When a V_Zn^× center in WPd6Zn (P4/mmm, no. 123) (32-atom simulation cell) is calculated with r2SCAN+D3(BJ)-ATM, the mean density of states in a window of roughly ±0.4 eV centred on E_F is 0.469 states/eV per atom. We ran PBEsol on MgRhZn (I4/mmm) and found that its ΔH_f is -0.30 eV per atom. We ran HSE06 on Sc6Ge2PS3 (C2/m, no. 12) and found that its mean density of states in a window of roughly ±0.4 eV centred on E_F is 0.181 states/eV per atom. We ran HISS on P substituting for B in hR24-WB3 (R-3m) (1 in 24) and found that its mean density of states in a window of roughly ±0.4 eV centred on E_F is 0.107 states/eV per atom. We ran HSE06 on the (001) surface of Hf2CrN3 (Immm) (18.4 Å film) and found that its magnetic moment is 0.52 Bohr magnetons per atom. We ran HSE06+D3(BJ) on a S_Se^× center (site 2 of 4) in TaPt2S2Se4 (P3m1, no. 156) (pure-element reservoirs, 36-atom supercell) (remark: doubtful: it includes the strain energy of another functional's geometry) and found that its energy of formation is -0.36 eV. We ran r²SCAN on a Cd_Fe center in Fe3Ge (Pm-3m, no. 221) (substitution level 1/24) and found that its mean density of states in a window of roughly ±0.4 eV centred on E_F is 0.538 states/eV per atom, its degree of spin polarisation around E_F is -6.16 %, its total magnetic moment per cell is 57.54 Bohr magnetons and its maximum site-projected spin moment is 2.627 Bohr magnetons. When a Ti_W center in BaW4O12 (Im-3m, no. 229) (substitution level 1/8) is calculated with OFR2 (remark: doubtful: it includes the strain energy of another functional's geometry), the substitutional energy is -1.93 eV.